When MgZrRuRh (F-43m) is calculated with DFT-PBEsol, the density of states within about 0.4 eV of the Fermi level is 0.562 states/eV per atom.

When Ni substituting for Zn in Nb2ZnAl3 (P63/mmc) (1 in 6) is calculated with HISS, the density of states within about 0.4 eV of the Fermi level is 0.249 states/eV per atom.

When a neutral gallium-on-selenium antisite defect (next to 1 Co, 1 Ga and 2 V) in V3CoGaSe8 (R3m) (simulation box of 26 atoms) is calculated with DFT-PBEsol, the density of states within about 0.4 eV of the Fermi level is 0.567 states/eV per atom, the spin polarisation near the Fermi level is -12.86 %, the net spin moment of the cell is 5.502 μB and the largest spin moment on one atom is 0.928 μB.

We ran DFT-PBEsol on YbCu2 (P63/mmc) (remark: doubtful: the average over energy may be far from the value at the Fermi level itself, and can even change the other way) and found that its density of states within about 0.4 eV of the Fermi level is 2.778 states/eV per atom.

We ran hybrid DFT (HSE06) on Y2Sc2BBr5 (C2/m) and found that its density of states within about 0.4 eV of the Fermi level is 0.304 states/eV per atom.

We ran DFT (r2SCAN) on a neutral missing aluminum atom (12-fold site) in CaMn4Al8 (Immm) (simulation box of 26 atoms) and found that its density of states within about 0.4 eV of the Fermi level is 0.576 states/eV per atom, its spin polarisation near the Fermi level is -33.83 %, its net spin moment of the cell is 21.48 μB and its largest spin moment on one atom is 3.081 μB.

We ran DFT-PBEsol on a niobium atom occupying a titanium lattice site in TiMoCoAl (F-43m) (12.5% Nb substitution) and found that its density of states within about 0.4 eV of the Fermi level is 1.172 states/eV per atom, its spin polarisation near the Fermi level is 0.81 %, its net spin moment of the cell is 20.01 μB and its largest spin moment on one atom is 1.344 μB.

We ran AM05 on Fe2Co3Pt2 (C2/m) and found that its density of states within about 0.4 eV of the Fermi level is 1.146 states/eV per atom, its spin polarisation near the Fermi level is -42.88 % and its largest spin moment on one atom is 2.646 μB.